K2PtTe2 (Immm, No. 71)
functional: r²SCAN
net magnetic moment: 0.00 μB/atom

LiAgCl2 (R-3m, No. 166), (10-14) surface plane
functional: r²SCAN
ionization energy: 6.27 eV

In2P3N7 (P-421m, No. 113)
functional: r²SCAN
volume: 10.8 Å³/atom

Na6Mg(SO4)4 (P1, No. 1), (2-12) surface plane
functional: band alignment in G0W0 (on r²SCAN's bands)
remark: a learned potential puts a cut that couldn't be used 0.18 J/m² lower
ionisation energy by G0W0 at the most stable face: 9.48 eV
electron affinity by G0W0: 0.07 eV

TlSe2 (I4/mcm, No. 140), (112) surface plane
functional: r²SCAN
work function: 4.54 eV

anti-bixbyite Zn3N2
functional: r²SCAN
net magnetic moment: 0.00 μB/atom

UO2(SeO4) (P-1, No. 2), (100) surface plane
functional: r²SCAN+D4
surface energy: 0.09 J/m2

AgCo3O6 (Cmcm, No. 63)
functional: r²SCAN
formation energy: -1.01 eV/atom

Sc2ZrN3 (Immm), neutral N vacancy, N-rich
functional: r²SCAN
formation energy: 4.39 eV

ordered SnSe0.75S1.25 (P3m1, No. 156), Ag interstitial defect (Ag_i)
functional: r²SCAN+rVV10
volume that one added Ag atom takes up: 45.7 Å³
change of the cell's net moment with one Ag atom added: 0.00 μB

Li7CuAl8O16 (R-3m, No. 166)
functional: HSE
volume: 8.1 Å³/atom

WRe2Co (Cmcm, No. 63)
functional: r²SCAN
remark: the magnetic order is undecided
net magnetic moment: 0.23 μB/atom